DFT results

[DFT-r2SCAN] AuCu3-type ScIn3 (Pm-3m), neutral scandium vacancy (V_Sc), 32-atom host supercell: density of states N(E) averaged over approximately E_F ± 0.4 eV = 0.419 states/eV per atom